We ran DFT (r2SCAN) on Ta4Nb2W3 (I4/mmm) and found that its shear modulus of elasticity is 50 GPa and its modulus of elasticity in tension is 140 GPa.

When Ag2TiTe3 (C2/m) is calculated with r2SCAN+rVV10, the shear modulus of elasticity is 18 GPa and the modulus of elasticity in tension is 48 GPa.

We ran DFT (r2SCAN) on Nb<sub>5</sub>InC<sub>2</sub> (Immm) and found that its shear modulus of elasticity is 83 GPa and its modulus of elasticity in tension is 220 GPa.

When In2GeS (I-42d) is calculated with DFT (r2SCAN), the shear modulus of elasticity is 23 GPa and the modulus of elasticity in tension is 60 GPa.

We ran DFT (r2SCAN) on Zr<sub>2</sub>Fe<sub>3</sub>Si (P6<sub>3</sub>/mmc) and found that its shear modulus of elasticity is 100 GPa and its modulus of elasticity in tension is 245 GPa.

When TaPd<sub>12</sub>In<sub>3</sub> (I4/mmm) is calculated with DFT (r2SCAN), the shear modulus of elasticity is 58 GPa and the modulus of elasticity in tension is 156 GPa.

We ran DFT (r2SCAN) on Co<sub>8</sub>RhGe<sub>8</sub>Te<sub>7</sub> (P1) and found that its shear modulus of elasticity is 68 GPa and its modulus of elasticity in tension is 169 GPa.

We ran r2SCAN+rVV10 on bismuth oxytelluride (Bi<sub>2</sub>O<sub>2</sub>Te) (I4/mmm) and found that its shear modulus of elasticity is 39 GPa and its modulus of elasticity in tension is 102 GPa.